At the HSE06 at r2SCAN's lattice level, In on Ga's site next to interstitial H in β-Ga2O3 (space group C2/m) (charge +1, at a 6-fold site of Ga, C1 symmetry, local vibrational mode: the 2nd highest of 3, a bend or wag of H across its bond to O) shows a harmonic frequency calculated in the 80-atom host supercell with one k-point of 1210 cm⁻¹.
According to ωB97M-V/SMD//B3LYP-D4, the aqueous oxidation of the Ge-Ge bond of GeH(SiH3)2-GeH3 (a cluster model of SiGe) by HO2⁻ (multistep oxidation in 1 M etchant with 3 extra explicit solvent waters) (remark: this method missed its lab check; ωB97M-V's barriers for Ge and SiGe are far above those from measured etch rates) has a maximum Gibbs energy rise from the reactants or any minimum to a later transition state at 25 °C of 115.7 kJ/mol, a log10 of the Eyring rate constant per bond (s⁻¹) at 25 °C and 1 M etchant of -7.5 and a common logarithm of the per-bond second-order rate constant k2 in L mol⁻¹ s⁻¹ (Eyring theory, 25 °C, infinite dilution) of -7.5.